Crystal & Case & Functional & Remark & Result \\
\hline
a shorted capacitor of monoclinic (P21/c) Hf0.5Zr0.5O2 (001) between W(110) electrodes & 8 cation planes thick, ordered alloy, clamped to the polar phase's lattice, twofold axis a along the polar phase's long axis, bcc W strained to fit the film, abrupt single-domain model & LDA on r²SCAN+rVV10 geometries & the same calculation in HSE06 missed its lab check & Schottky barrier for electrons, averaged over the two electrodes 0.77 eV; Φ_Bp (mean of top and bottom interfaces) 2.96 eV \\
parallel-plate capacitor of wurtzite-type Al0.67Sc0.33N(0001) with both Ir(111) plates grounded & 8 cation layers thick, ordered alloy with minority cations in zigzag chains, fcc Ir strained to match the film, abrupt interfaces, single domain & HSE06 band edges on the r²SCAN+rVV10 line-up & this method missed its lab check & electron injection barrier at the electrode from which the polarization points away 1.91 eV; n-type Schottky barrier with polarisation pointing towards the interface 2.35 eV; hole barrier height for polarization directed away from the interface 2.32 eV; hole injection barrier at the electrode to which the polarization points 1.89 eV \\
tetragonal P42/nmc ZrO2 (100) film sandwiched between W(110) electrodes under short-circuit conditions & 8 cation planes thick, clamped to the polar phase's lattice, pseudocubic indices, fourfold axis in the plane along the polar phase's long axis, bcc W strained to fit the film, abrupt single-domain model & RPBE on r²SCAN+rVV10 geometries & the same calculation in HSE06 missed its lab check & Schottky barrier for electrons, averaged over the two electrodes 0.74 eV; Φ_Bp (mean of top and bottom interfaces) 3.40 eV \\
short-circuited CoSi2(111)/ZnO(0001)/CoSi2(111) capacitor with a wurtzite film and Si-terminated electrodes & film thickness 8 cation planes, fluorite CoSi2 electrodes strained to the film, sharp interfaces, single domain & PBEsol on r²SCAN+rVV10 geometries & the same calculation in HSE06 missed its lab check; an electrode reconstructed; carriers spilled into the film in r2SCAN+rVV10, so barriers and fields reflect a pinned band edge, not the interface & electron injection barrier at the electrode from which the polarization points away -1.18 eV; n-type Schottky barrier with polarisation pointing towards the interface -0.36 eV; hole barrier height for polarization directed away from the interface 1.88 eV; hole injection barrier at the electrode to which the polarization points 1.06 eV \\
short-circuited MIM structure (insulator: wurtzite AlN(0001), electrodes: CoAl(110)) & ferroelectric: 8 cation layers, single domain, electrodes: CsCl-type CoAl strained to the ferroelectric, interfaces: abrupt & LDA on r²SCAN+rVV10 geometries & the same calculation in HSE06 missed its lab check & electron injection barrier at the electrode from which the polarization points away 2.18 eV; n-type Schottky barrier with polarisation pointing towards the interface 2.62 eV; hole barrier height for polarization directed away from the interface 2.16 eV; hole injection barrier at the electrode to which the polarization points 1.72 eV \\
orthorhombic (Pca2_1) Hf0.5Zr0.5O2(001) ferroelectric capacitor with Mo(110) electrodes at zero bias & 8 cation planes thick, ordered alloy, bcc Mo strained to fit the film, abrupt single-domain model, polarization counted from cubic fluorite, with 1/2 O added and 1/2 H added for each outermost cation at its top interface, polarized away from the top interface & RPBE on r²SCAN+rVV10 geometries & the same calculation in HSE06 missed its lab check & electron injection barrier at the electrode from which the polarization points away 1.62 eV; n-type Schottky barrier with polarisation pointing towards the interface 1.25 eV; hole barrier height for polarization directed away from the interface 2.52 eV; hole injection barrier at the electrode to which the polarization points 2.89 eV \\
short-circuited Re/wz-Al0.67Sc0.33N/Re heterostructure with all layers (0001)-oriented & 8 cation layers thick, ordered alloy with zigzag minority-cation chains, hcp Re strained to match the film, single domain, abrupt interfaces & LDA on r²SCAN+rVV10 geometries & the same calculation in HSE06 missed its lab check & electron injection barrier at the electrode from which the polarization points away 0.91 eV; n-type Schottky barrier with polarisation pointing towards the interface 1.01 eV; hole barrier height for polarization directed away from the interface 1.88 eV; hole injection barrier at the electrode to which the polarization points 1.78 eV \\
polar Pca2_1 Hf0.5Zr0.5O2(001) slab between the Ti faces of two TiN(111) electrodes shorted together & 8 cation planes thick, ordered alloy, rock-salt TiN strained to fit the film, abrupt single-domain model, polarization counted from cubic fluorite, with 1/6 O removed for each outermost cation at its top interface, polarized away from the top interface & RPBE on r²SCAN+rVV10 geometries & the same calculation in HSE06 missed its lab check; the film became distorted at an interface & electron injection barrier at the electrode from which the polarization points away 0.71 eV; n-type Schottky barrier with polarisation pointing towards the interface 0.44 eV; hole barrier height for polarization directed away from the interface 3.41 eV; hole injection barrier at the electrode to which the polarization points 3.68 eV \\
short-circuited Ti/wz-Al0.67Sc0.33N/Ti heterostructure with all layers (0001)-oriented & thickness: 8 cation planes, alloy ordering: zigzag chains of the minority cation, electrodes: hcp Ti strained to the film, domain state: single & PBEsol with a finer k-mesh on r²SCAN+rVV10 geometries & the same calculation in HSE06 missed its lab check; an electrode reconstructed; an interface reacted & electron injection barrier at the electrode from which the polarization points away 0.63 eV; n-type Schottky barrier with polarisation pointing towards the interface 0.86 eV; hole barrier height for polarization directed away from the interface 2.12 eV; hole injection barrier at the electrode to which the polarization points 1.90 eV \\
short-circuited Ag/PbZr0.5Ti0.5O3/Ag heterostructure (tetragonal P4mm film, all layers (001)-oriented) & 17 cation planes thick, ending in PbO, ordered alloy, fcc Ag strained to fit the film, single domain & r²SCAN+rVV10 & the same calculation in HSE06 missed its lab check; an interface reacted & electron injection barrier at the electrode from which the polarization points away 1.47 eV; n-type Schottky barrier with polarisation pointing towards the interface 1.16 eV; hole barrier height for polarization directed away from the interface 1.33 eV; hole injection barrier at the electrode to which the polarization points 1.64 eV \\
a shorted capacitor of tetragonal (P4mm) BaTiO3 (001) between RuO2-ended SrRuO3(001) electrodes & 25 cation planes thick, ending in BaO, cubic perovskite SrRuO3 strained to fit the film, abrupt single-domain model & PBEsol on r²SCAN+rVV10 geometries & the same calculation in HSE06 missed its lab check; sensitive to spin; a band edge is near the Fermi level in r2SCAN+rVV10, so carriers may spill into the film & electron injection barrier at the electrode from which the polarization points away 0.84 eV; n-type Schottky barrier with polarisation pointing towards the interface 0.02 eV; hole barrier height for polarization directed away from the interface 0.97 eV; hole injection barrier at the electrode to which the polarization points 1.79 eV \\
short-circuited Pt/BaTiO3/Pt heterostructure (tetragonal P4mm film, all layers (001)-oriented) & 9 cation planes thick, ending in BaO, fcc Pt strained to fit the film, abrupt single-domain model & LDA on r²SCAN+rVV10 geometries & the same calculation in HSE06 missed its lab check; the film is so thin that its interfaces distort its middle & electron injection barrier at the electrode from which the polarization points away 0.43 eV; n-type Schottky barrier with polarisation pointing towards the interface 0.61 eV; hole barrier height for polarization directed away from the interface 1.36 eV; hole injection barrier at the electrode to which the polarization points 1.18 eV \\
a shorted capacitor of tetragonal (P4mm) BaTiO3 (001) between O-ended RuO2(110) electrodes & 11 cation planes thick, ending in BaO, rutile RuO2 strained to fit the film, single domain & LDA on r²SCAN+rVV10 geometries & the same calculation in HSE06 missed its lab check; an interface reacted; sensitive to spin & electron injection barrier at the electrode from which the polarization points away 0.55 eV; n-type Schottky barrier with polarisation pointing towards the interface 0.48 eV; hole barrier height for polarization directed away from the interface 1.20 eV; hole injection barrier at the electrode to which the polarization points 1.28 eV \\
orthorhombic (Pca2_1) Hf0.5Zr0.5O2(111) ferroelectric capacitor with Ru(0001) electrodes at zero bias & 6 cation planes thick, ordered alloy, hcp Ru strained to fit the film, abrupt single-domain model, polarization counted from cubic fluorite, with W in place of all the outermost cations and 1 O added for each outermost cation at its top interface, polarized toward the top interface & RPBE on r²SCAN+rVV10 geometries & the same calculation in HSE06 missed its lab check; the film became distorted at an interface & electron injection barrier at the electrode from which the polarization points away 1.59 eV; n-type Schottky barrier with polarisation pointing towards the interface 1.25 eV; hole barrier height for polarization directed away from the interface 2.62 eV; hole injection barrier at the electrode to which the polarization points 2.96 eV \\
a shorted capacitor of tetragonal (P4mm) PbZr0.5Ti0.5O3 (001) between SrO-ended SrMoO3(001) electrodes & 17 cation planes thick, ending in (Zr,Ti)O2, ordered alloy, cubic perovskite SrMoO3 strained to fit the film, abrupt single-domain model & PBEsol on r²SCAN+rVV10 geometries & the same calculation in HSE06 missed its lab check; carriers spilled into the film in r2SCAN+rVV10, so barriers and fields reflect a pinned band edge, not the interface & electron injection barrier at the electrode from which the polarization points away 1.09 eV; n-type Schottky barrier with polarisation pointing towards the interface -0.49 eV; hole barrier height for polarization directed away from the interface 1.34 eV; hole injection barrier at the electrode to which the polarization points 2.91 eV \\
orthorhombic (Pca2_1) ZrO2(001) ferroelectric capacitor with Pt(111) electrodes at zero bias & film: 8 cation layers, single domain, electrodes: FCC Pt strained to film, interfaces: abrupt, polarization reference: cubic fluorite & PBEsol on r²SCAN+rVV10 geometries & the same calculation in HSE06 missed its lab check; the electrode is strained by up to 5.3%; an electrode reconstructed & electron injection barrier at the electrode from which the polarization points away 2.29 eV; n-type Schottky barrier with polarisation pointing towards the interface 2.38 eV; hole barrier height for polarization directed away from the interface 1.53 eV; hole injection barrier at the electrode to which the polarization points 1.44 eV \\
a shorted capacitor of wurtzite AlN (0001) between Pt(001) electrodes & 8 cation planes thick, fcc Pt strained to fit the film, abrupt single-domain model & HSE06 band edges on the r²SCAN+rVV10 line-up & this method missed its lab check & electron injection barrier at the electrode from which the polarization points away 3.54 eV; n-type Schottky barrier with polarisation pointing towards the interface 3.71 eV; hole barrier height for polarization directed away from the interface 2.14 eV; hole injection barrier at the electrode to which the polarization points 1.96 eV \\
shorted ferroelectric capacitor with P4mm KNbO3(001) meeting the terminal Co plane of CoAl(001) at both interfaces & single-domain KO-terminated slab, 17 cation layers thick, CsCl-type CoAl constrained to the slab's in-plane lattice, abrupt contacts & LDA on r²SCAN+rVV10 geometries & the same calculation in HSE06 missed its lab check; sensitive to spin; carriers spilled into the film in r2SCAN+rVV10, so barriers and fields reflect a pinned band edge, not the interface & electron injection barrier at the electrode from which the polarization points away 0.47 eV; n-type Schottky barrier with polarisation pointing towards the interface -0.17 eV; hole barrier height for polarization directed away from the interface 1.04 eV; hole injection barrier at the electrode to which the polarization points 1.69 eV \\
short-circuited Al(111)/ZrO2(111)/Al(111) capacitor with the film in the ferroelectric Pca2_1 phase & film: 6 cation layers, single domain, electrodes: FCC Al strained to film, interfaces: abrupt, polarization reference: cubic fluorite & RPBE on r²SCAN+rVV10 geometries & the same calculation in HSE06 missed its lab check & electron injection barrier at the electrode from which the polarization points away 0.74 eV; n-type Schottky barrier with polarisation pointing towards the interface 0.85 eV; hole barrier height for polarization directed away from the interface 3.20 eV; hole injection barrier at the electrode to which the polarization points 3.09 eV \\
polar Pca2_1 ZrO2(001) slab between the B faces of two ZrB2(0001) electrodes shorted together & 8 cation layers, mismatch taken up by straining the AlB2-type ZrB2, abrupt interfaces, no domain walls, P = 0 taken at cubic fluorite & RPBE on r²SCAN+rVV10 geometries & the same calculation in HSE06 missed its lab check & electron injection barrier at the electrode from which the polarization points away 1.51 eV; n-type Schottky barrier with polarisation pointing towards the interface 1.65 eV; hole barrier height for polarization directed away from the interface 2.48 eV; hole injection barrier at the electrode to which the polarization points 2.35 eV \\
polar Pca2_1 HfO2(001) slab between the Ta faces of two TaN(111) electrodes shorted together & 8 cation monolayers, rocksalt TaN epitaxially strained to the ferroelectric, atomically sharp interfaces, monodomain, P referenced to the Fm-3m fluorite phase & PBEsol on r²SCAN+rVV10 geometries & the same calculation in HSE06 missed its lab check; an electrode reconstructed & electron injection barrier at the electrode from which the polarization points away 1.07 eV; n-type Schottky barrier with polarisation pointing towards the interface 1.68 eV; hole barrier height for polarization directed away from the interface 3.35 eV; hole injection barrier at the electrode to which the polarization points 2.74 eV \\
orthorhombic (Pca2_1) HfO2(111) ferroelectric capacitor with Ru(0001) electrodes at zero bias & abrupt-interface single-domain slab with 6 cation planes, film lattice imposed in plane on hcp Ru, zero of polarization at cubic fluorite & RPBE on r²SCAN+rVV10 geometries & the same calculation in HSE06 missed its lab check & electron injection barrier at the electrode from which the polarization points away 1.96 eV; n-type Schottky barrier with polarisation pointing towards the interface 2.14 eV; hole barrier height for polarization directed away from the interface 2.59 eV; hole injection barrier at the electrode to which the polarization points 2.40 eV \\
a shorted capacitor of wurtzite Al0.67Sc0.33N (0001) between Ti-ended TiC(111) electrodes & 8 cation planes thick, ordered alloy with zigzag chains of the rarer cation, rock-salt TiC strained to fit the film, abrupt single-domain model & self-consistent HSE06 on r²SCAN+rVV10 geometries & the same calculation in HSE06 missed its lab check; the electrode is strained by up to 7.1%; a band edge is near the Fermi level in r2SCAN+rVV10, so carriers may spill into the film; a hybrid is unreliable in the metal & electron injection barrier at the electrode from which the polarization points away 1.02 eV; n-type Schottky barrier with polarisation pointing towards the interface 0.44 eV; hole barrier height for polarization directed away from the interface 3.10 eV; hole injection barrier at the electrode to which the polarization points 3.68 eV \\
parallel-plate capacitor of wurtzite-type AlN(0001) with both Cu(001) plates grounded & film thickness 8 cation planes, face-centered cubic copper strained in-plane to match the film, atomically sharp interfaces, single-domain state & PBEsol with a finer k-mesh on r²SCAN+rVV10 geometries & the same calculation in HSE06 missed its lab check; the electrode is strained by up to 6.4% & electron injection barrier at the electrode from which the polarization points away 2.96 eV; n-type Schottky barrier with polarisation pointing towards the interface 2.15 eV; hole barrier height for polarization directed away from the interface 1.24 eV; hole injection barrier at the electrode to which the polarization points 2.04 eV \\
short-circuited Ir(001)/Hf0.5Zr0.5O2(001)/Ir(001) capacitor with the film in the ferroelectric Pca2_1 phase & idealized single-domain stack with sharp interfaces, ordered alloy film of 8 cation planes, its in-plane lattice imposed on cubic close-packed Ir, polarization taken as the change from cubic fluorite & HSE06 band edges on the r²SCAN+rVV10 line-up & this method missed its lab check; the electrode is strained by up to 7.4%; an electrode reconstructed & electron injection barrier at the electrode from which the polarization points away 2.71 eV; n-type Schottky barrier with polarisation pointing towards the interface 3.19 eV; hole barrier height for polarization directed away from the interface 3.05 eV; hole injection barrier at the electrode to which the polarization points 2.57 eV \\
a shorted capacitor of wurtzite AlN (0001) between Ru(0001) electrodes & 10 cation planes thick, hcp Ru strained to fit the film, abrupt single-domain model & HSE06 band edges on the r²SCAN+rVV10 line-up & this method missed its lab check; sensitive to the k-mesh & electron injection barrier at the electrode from which the polarization points away 3.12 eV; n-type Schottky barrier with polarisation pointing towards the interface 3.30 eV; hole barrier height for polarization directed away from the interface 2.55 eV; hole injection barrier at the electrode to which the polarization points 2.37 eV \\
parallel-plate capacitor of wurtzite-type Al0.67Sc0.33N(0001) with both Mo(110) plates grounded & bcc molybdenum constrained to the film's in-plane cell, ordered alloy 6 cationic layers thick with minority cations along zigzag chains, one domain, sharp interfaces & HSE06 band edges on the r²SCAN+rVV10 line-up & this method missed its lab check; the film is so thin that its interfaces distort its middle & electron injection barrier at the electrode from which the polarization points away 1.25 eV; n-type Schottky barrier with polarisation pointing towards the interface 1.76 eV; hole barrier height for polarization directed away from the interface 2.93 eV; hole injection barrier at the electrode to which the polarization points 2.43 eV \\
orthorhombic (Pca2_1) Hf0.5Zr0.5O2(001) ferroelectric capacitor with Rh(111) electrodes at zero bias & idealized single-domain stack with sharp interfaces, ordered alloy film of 8 cation planes, its in-plane lattice imposed on cubic close-packed Rh, polarization taken as the change from cubic fluorite & TASK on r²SCAN+rVV10 geometries & the same calculation in HSE06 missed its lab check; the electrode is strained by up to 5.4% & electron injection barrier at the electrode from which the polarization points away 2.72 eV; n-type Schottky barrier with polarisation pointing towards the interface 3.03 eV; hole barrier height for polarization directed away from the interface 2.63 eV; hole injection barrier at the electrode to which the polarization points 2.32 eV \\
orthorhombic (Pca2_1) ZrO2(001) ferroelectric capacitor with Ta(110) electrodes at zero bias & 8 cation monolayers, bcc tantalum epitaxially strained to the film, atomically sharp interfaces, single domain, P measured from cubic fluorite & PBEsol with a finer k-mesh on r²SCAN+rVV10 geometries & the same calculation in HSE06 missed its lab check & electron injection barrier at the electrode from which the polarization points away 0.89 eV; n-type Schottky barrier with polarisation pointing towards the interface 1.05 eV; hole barrier height for polarization directed away from the interface 2.98 eV; hole injection barrier at the electrode to which the polarization points 2.82 eV \\
short-circuited NbN(111)/GaN(0001)/NbN(111) capacitor with a wurtzite film and Nb-terminated electrodes & thickness 8 cation planes, NaCl-type NbN strained to the film, monodomain & LDA on r²SCAN+rVV10 geometries & the same calculation in HSE06 missed its lab check; an interface reacted; a band edge is near the Fermi level in r2SCAN+rVV10, so carriers may spill into the film; in GaN, electron barriers came out too high and hole barriers too low & electron injection barrier at the electrode from which the polarization points away 0.52 eV; n-type Schottky barrier with polarisation pointing towards the interface -0.03 eV; hole barrier height for polarization directed away from the interface 1.47 eV; hole injection barrier at the electrode to which the polarization points 2.02 eV \\
a shorted capacitor of tetragonal (P4mm) BaTiO3 (001) between Ir(001) electrodes & 16 cation planes thick, ending in TiO2 below and BaO above, fcc Ir strained to fit the film, abrupt single-domain model, polarized away from the top interface & HSE06 band edges on the r²SCAN+rVV10 line-up & this method missed its lab check; carriers spilled into the film in r2SCAN+rVV10, so barriers and fields reflect a pinned band edge, not the interface & electron injection barrier at the electrode from which the polarization points away 0.32 eV; n-type Schottky barrier with polarisation pointing towards the interface 0.17 eV; hole barrier height for polarization directed away from the interface 3.00 eV; hole injection barrier at the electrode to which the polarization points 3.16 eV \\
a shorted capacitor of wurtzite AlN (0001) between SrO-ended SrRuO3(001) electrodes & 8 cation planes thick, cubic perovskite SrRuO3 strained to fit the film, abrupt single-domain model & TASK on r²SCAN+rVV10 geometries & the same calculation in HSE06 missed its lab check; an electrode reconstructed; carriers spilled into the film in r2SCAN+rVV10, so barriers and fields reflect a pinned band edge, not the interface & electron injection barrier at the electrode from which the polarization points away 6.20 eV; n-type Schottky barrier with polarisation pointing towards the interface 0.73 eV; hole barrier height for polarization directed away from the interface -0.39 eV; hole injection barrier at the electrode to which the polarization points 5.08 eV \\